First-principles data

| formula | symmetry | case | theory | remark | result |
|---|---|---|---|---|---|
| α-quartz SiO2(0001) with 9.7 geminal silanols per nm² | - | etch step (*O)SiF3 + HF(g) + HF(g) → *OH + HF(g) + SiF4(g) (HF breaking the last Si-O back bond, with a second HF as the proton's relay; once the site has reacted with 1 HF), 1.44 nm² cell | rev-vdW-DF2//r2SCAN+rVV10 | r2SCAN+rVV10 missed its lab check on barriers; a higher saddle may lie on the way; other bonds change too; the saddle covers only a later part of the step; the saddle covers only part of the step | reverse barrier height referenced to an intermediate 0.51 eV |
| 4H-silicon carbide | P6₃mc | scandium-on-silicon substitution next to silicon on the carbon site, 4H polytype, charge +1, on the Si site with 4 C at 1.88 to 1.89 Å and the C site with 4 Si at 1.88 to 1.90 Å, atom: C with 3 Si at 1.83 to 1.84 Å and 1 Sc at 2.14 Å, 2.1 Å from the defect | r2SCAN ΔSCF | such values missed their lab check | ΔEB(C 1s) relative to the same site in the perfect lattice -0.55 eV; ΔEB(C 1s) relative to the perfect-crystal C site average -0.58 eV; initial-state contribution to the C 1s core-level shift relative to the same site in the perfect crystal -0.44 eV; final-state contribution to the C 1s core-level shift relative to the same site in the perfect crystal -0.11 eV |
| gaseous AuCl(PH3) | - | name: chloro(phosphine)gold | binary-encounter-Bethe (BEB) theory on G0W0 levels//ωB97X-D3(BJ) | not checked against measurements | electron-impact TICS at 70 eV 15.2 Å²; electron-impact TICS at 100 eV 14.6 Å²; electron-impact TICS at 200 eV 11.4 Å²; electron-impact TICS at 500 eV 6.65 Å²; electron-impact TICS at 1000 eV 4.02 Å² |
| amorphous gallium zinc oxide with an atomic Ga:Zn ratio of 5:1 | - | Ga atom (neighbours O at 1.94, 1.95, 2.06 and 2.12 Å; H at 1.53 Å; nearest metal Ga at 3.06 Å; 1.53 Å from the defect) at an O vacancy holding two H (charge 0; as two H on metals; the missing O was bonded to 3 Ga; nearest metals Ga at 1.9 Å, Ga at 2.1 Å, Ga at 2.6 Å, Ga at 3.0 Å and Ga at 3.4 Å) | r2SCAN ΔSCF | not checked against measurements; a learned potential made the glass | Ga 2p core-level binding energy shift relative to the Ga average in the defect-free film -0.49 eV |
| m-hafnium oxide | - | fluorine-on-oxygen substitution next to a titanium-on-hafnium substitution, charge 0, spin 1/2, on the O site with 3 Hf at a mean 2.08 Å, about C1 symmetry, nucleus: Hf with 7 O at 2.04 to 2.25 Å, 3.32 Å from the atom with the most spin | r2SCAN on HSE06 geometries | - | local spin population from Voronoi analysis 0.001 electrons |
| am-Ga₂O₃ | - | O atom (bonded to 3 Ga; 2.32 Å from the defect) at interstitial H (charge -1; as H on metal; nearest metals Ga at 1.5 Å, Ga at 2.6 Å, Ga at 3.4 Å, Ga at 3.4 Å and Ga at 3.5 Å) | r2SCAN | such values missed their lab check; a learned potential made the glass; usually not the lowest form at this charge | ¹⁷O NMR quadrupolar coupling parameter C_Q 6.67 MHz; quadrupolar asymmetry parameter ηQ 0.16 |
| silicon (Si) | Fd-3m | V substituting for Si at an undissociated 60° dislocation, Burgers vector 1/2⟨110⟩, line along ⟨110⟩, glide plane (111), core structure: glide set, with a 5/7 ring and its core atoms paired along the line, one defect per 15.4 Å of line | HSE06 on r2SCAN geometries | not checked against measurements | lowest-formation-energy charge state in the dislocation core, EF at midgap 0.00 e; most stable charge state in the bulk with the Fermi level at mid-gap -1 e; charge transition level ε(0/-1) in the bulk, relative to the VBM 0.23 eV |
| NiSi(010) (clean surface, Pnma indexing, b = shortest axis) | - | Si atom (bonded to 4 I, and to Si of the surface) of intact adsorbed SiI4, coverage 0.89 per nm² | r2SCAN+rVV10 | the thin slab distorts; the surface is metastable, as it has a lower form; partly dissociated, with a bond stretched by over 18%; at best metastable, as a reacted form is lower | shortest Si–I bond length 2.48 Å; longest Si-I bond distance 2.88 Å; distance from Si to the surface Si atom it is bonded to 2.43 Å; z − z(top heavy atom of the adsorbate-free surface) 2.3 Å |
| zinc-blende boron nitride | - | beryllium-on-boron substitution next to a missing nitrogen atom, charge +1, spin 1/2, about C3v symmetry, nucleus: B with 4 N at 1.55 to 1.57 Å, 2.57 Å from the atom with the most spin, mean of 3 alike, the lower in isotropic coupling's size of 2 such | HSE06 | in a test radical the isotropic part was over 25% off the all-electron value | ¹¹B Fermi contact term A_iso 2.58 MHz; b(¹¹B) (A∥ = a + 2b) 0.74 MHz |
| clean (0001) surface of hexagonal La₂O₃ | - | Cl atom (bonded to Hf, and to 2 La of the surface) of intact adsorbed HfCl4, coverage 0.83 per nm² | r2SCAN ΔSCF on r2SCAN+rVV10 geometries | not checked against measurements | ΔBE_initial(Cl 2p3/2) vs. Cl bonded to Hf in HfCl₄(g) -1.53 eV |
| amorphous InGaZnO_x (In/Ga/Zn molar ratio 1/3/6) | - | O atom (bonded to 1 In, 1 Ga and 2 Zn; 3.94 Å from the defect) at interstitial H (charge -1; as H on metal; nearest metals Zn at 1.7 Å, Zn at 1.7 Å, Zn at 3.1 Å, Zn at 3.1 Å and Zn at 3.3 Å) | HSE06 on r2SCAN geometries | such values missed their lab check; a learned potential made the glass; usually not the lowest form at this charge | ¹⁷O NMR quadrupolar coupling parameter C_Q 2.44 MHz |
| SiF₃–NHBH₂ + H2O (aqueous Si–N cleavage, SiBN cluster model) | - | 3 further explicit waters, in pure water, associative path | ωB97M-V/C-PCM//B3LYP-D4 | this method missed its lab check; ωB97M-V's Si-N barriers are far below those from measured etch rates | Gibbs free energy barrier at 25 °C (largest rise from the reactants or any preceding minimum) 60.4 kJ/mol; base-10 logarithm of the per-bond Eyring rate (s⁻¹) in neat water at 25 °C 2.2 |
| theta-alumina | - | hafnium–vacancy pair moving on the aluminum sublattice, path: the lowest for long-range travel along one line, charge -2 | r2SCAN | a rival form or path lies close; not checked against measurements | migration volume ΔVm = ∂Em/∂P 0.0 Å^3; dE_m/dε for in-plane biaxial strain, (001) plane (ε > 0 in tension) 58 meV/%; dE_m/dε (uniaxial stress ∥ [100], tensile ε > 0) 5 meV/% |
| atomic N adsorbed on bare TiC(100) | - | coverage 0.82 per nm² | rev-vdW-DF2 | a bond of the surface opens | shortest N-C bond length between adsorbate and surface 1.22 Å |
| amorphous indium gallium oxide with an atomic In:Ga ratio of 2:1 | - | In atom (bonded to 6 O at 2.11 to 2.32 Å), defect-free, quenched sample 4 | HSE06 on r2SCAN geometries | such values missed their lab check, which had only other elements; a learned potential made the glass | ¹¹⁵In quadrupolar coupling constant C_Q 213 MHz |
| alpha-calcium fluoride | - | missing calcium atom, net spin 1 μB at charge +1 and 0 μB at charge 0 | HISS | one vibration describes it poorly; such values missed their lab check | 1D effective phonon energy ħΩ, charge +1, +1/0 CCD 43 meV; mean number of phonons emitted (Huang–Rhys factor) on relaxing in charge state 0 from the charge +1 geometry 110; 1D effective phonon energy ħΩ, charge 0, +1/0 CCD 33 meV; emission FWHM at 0 K for electron capture in charge state +1 0.99 eV |
| amorphous Al2O3 on amorphous In3GaZn2O8 | - | O atom (bonded to 1 Zn at 1.96 Å, 2 In at 2.10 to 2.16 Å and 1 Ga at 2.14 Å; 5.0 Å from the defect's centre; 6.8 Å into the amorphous In3GaZn2O8 from the interface) at an O vacancy (charge +2; 6.8 Å into the amorphous In3GaZn2O8 from the interface) in a stack | PBEsol ΔSCF on HSE06 geometries | atoms' shifts narrowly missed their lab check; one small model of the interface; includes a wider rearrangement of the stack; an unsure alignment | O 1s core-level shift relative to the same atom in the defect-free structure 1.06 eV; ΔEB^initial(O 1s) vs. the same atom without the defect 1.26 eV; O 1s chemical shift due to final-state effects, relative to the same atom in the defect-free system -0.20 eV |
| Ni₂Al₃ | P-3m1 | Co solute, rich limits set by the pure elements or spontaneous vacancies, ignoring other compounds | RPBE on r2SCAN geometries | the same calculation in r2SCAN missed its lab check | equilibrium activation energy Q for diffusion via Ni vacancies in the Ni-rich limit, measured from its lowest-energy site 4.45 eV; Q (V_Ni mechanism, equilibrium, Al-rich, from the most stable site) 2.96 eV |
| cobalt disilicide (CoSi₂) | Fm-3m | lanthanum diffusion by exchange with a vacancy, on Si's site, paired with a vacancy of Si | PBEsol on r2SCAN geometries | not checked against measurements; a structure wasn't relaxed in its final electronic state; an upper bound; activation energies built on it missed their lab check | activation energy for migration in three dimensions 3.76 eV |
| molybdenum (Mo) | Im-3m | Nb randomly substituted for Mo, 25.0 per 100 lattice sites, atoms at rest, averaged over directions | PBEsol + Kubo-Greenwood | - | residual (zero-temperature) resistivity 4.7 uOhm cm; residual electrical resistivity normalized by defect concentration 0.19 μΩ cm per % of sites |
| gas-phase protolysis Ru(CH2CHCH2)2(cod) + HCl → Ru(CH2CHCH2)(cod)Cl + CH3CHCH2 | - | cod: 1,5-cyclooctadiene | transition-state theory with Eckart tunneling on ωB97M-V//ωB97X-D3(BJ) | this method missed its lab check on rates | log10 of the per-collision reaction probability at 100 °C in the high-pressure limit -12.9; log10 of the per-collision reaction probability at 200 °C in the high-pressure limit -10.9; log10 of the per-collision reaction probability at 300 °C in the high-pressure limit -9.7; log10 of the per-collision reaction probability at 400 °C in the high-pressure limit -8.8 |
| bare Ru(0001) surface | - | C atom (in C2H6N; bonded to 3 H and N; one of 2 alike) of the adsorbed product of the step Hf(NMe2)4 → Hf(NMe2)3* + NMe2*, coverage 0.99 per nm² | PBEsol ΔSCF on r2SCAN+rVV10 geometries | not checked against measurements; the product may have lower forms | core-level C 1s binding-energy shift (relative to C bonded to 3 H and N in gaseous Hf(NMe2)4, a mean over 8 such atoms, after adding the adsorbate-free surface's work function) -0.52 eV |
| Co | P63/mmc | (10-11) surface, 16.9 Å slab, relaxed in the 1×1 cell, cut between atomic planes 1.56 Å apart, for the Co atom 1.83 Å below the outermost atom | PBEsol | - | out-of-plane displacement Δz from the bulk site (positive outward) 0.00 Å; displacement parallel to the surface from the ideal bulk site 0.00 Å; Bader effective charge Q 0.00 e; d_min(Co-Co) 2.42 Å; atomic moment μat 1.64 μ_B |
| amorphous indium gallium oxide with an atomic In:Ga ratio of 3:1 | - | O atom (bonded to 1 In and 2 Ga; 3.76 Å from the defect) at interstitial H (charge -1; as a hydroxyl; nearest metals In at 2.5 Å, Ga at 2.7 Å, In at 2.8 Å, In at 2.8 Å and In at 3.1 Å) | r2SCAN | not checked against measurements; a learned potential made the glass; metals trap two of the electrons, and in HSE06 such forms are almost never as stable as charge +1; without the cell's charged background, about 0.2 eV higher per unit of positive charge; with the core hole its sign may differ | O 1s XPS binding energy shift (initial-state approximation) referenced to the mean of all O sites in the defect-free film -0.23 eV; O 1s BE shift (initial state only, same atom, defective minus pristine) 0.13 eV |